Computed values

| Formula | Space group | Case | Theory | net spin moment [μB/atom] |
|---|---|---|---|---|
| tetragonal NiCoS2 | P-4m2 | +1.5% uniaxial deformation along [100], cell otherwise fixed | HSE06 | 0.25 |